Calculations on tetragonal Fe-Pt-Pd compound Fe₃Pt₂Pd₃ (space group P-4m2) (ε_biax = +4.5% in the (001) plane) with PBEsol yield a strain normal to the (001) plane of -5.987 %.

Calculations on tetragonal Cr₂B (dichromium boride) (space group I4/mcm) (ε_biax = -1% in the (001) plane) with r2SCAN yield a strain normal to the (001) plane of 0.776 %.

Calculations on tetragonal Nb-Mo-W compound Nb₁₂MoW₃ (space group I4/mmm) (ε_biax = -1% in the (001) plane) with r2SCAN yield a strain normal to the (001) plane of 0.985 %.

With r2SCAN, we obtain for tetragonal Ag₂Bi₂O₄Se₂Zr (space group I4/mmm) (ε_biax = -0.75% in the (001) plane) a strain normal to the (001) plane of 0.585 %.

Calculations on tetragonal scandium aluminum gallium nitride ScAl₂Ga₂N₅ (space group I-4m2) (ε_biax = +0.5% in the (001) plane) with HSE06 yield a strain normal to the (001) plane of -0.581 %.

Calculations on Sc4Hf2TlIn (space group P4/mmm) (-0.75% biaxial strain in the (001) plane) with r2SCAN yield a strain normal to the (001) plane of 1.075 %.

Calculations on tetragonal Co-Ni-Pd compound CoNi₂Pd (space group P4/mmm) (ε_biax = -2% in the (001) plane) with PBEsol yield a strain normal to the (001) plane of 2.534 %.

With r2SCAN, we obtain for La2CuIrAs2O2 (space group P-4m2) (-3% biaxial strain in the (001) plane) a strain normal to the (001) plane of 4.001 %.

With r2SCAN, we obtain for tetragonal Sr-Pt-Cu-Ga compound SrPtCuGa₂ (space group P4/nmm) (ε_biax = +1.5% in the (001) plane) a strain normal to the (001) plane of -2.186 %.

With PBEsol, we obtain for ScNbMnFe (space group P42/mmc) (+1.5% biaxial strain in the (001) plane) a strain normal to the (001) plane of -0.976 %.

Calculations on tetragonal Zr-Cr-Ag compound Zr₂CrAg (space group P4/mmm) (ε_biax = -2% in the (001) plane) with r2SCAN yield a strain normal to the (001) plane of 2.983 %.

Calculations on Cd2InVAs4 (space group I-4) (+1.5% biaxial strain in the (001) plane) with r2SCAN yield a strain normal to the (001) plane of -2.121 %.

With r2SCAN, we obtain for tetragonal Mo-Ni compound Mo₂Ni (space group I4/mcm) (ε_biax = -0.8% in the (001) plane) a strain normal to the (001) plane of 0.764 %.

With r2SCAN, we obtain for tetragonal Mg-Sc-Al compound MgSc₄Al₅ (space group P4/mmm) (ε_biax = +3% in the (001) plane) a strain normal to the (001) plane of -5.227 %.

With r2SCAN, we obtain for tetragonal beryllium silver tin selenide BeAg₂SnSe₄ (space group I-42m) (ε_biax = -1% in the (001) plane) a strain normal to the (001) plane of 1.112 %.

With PBEsol, we obtain for fct CoPt (ε_biax = +3% in the (001) plane) a strain normal to the (001) plane of -3.413 %.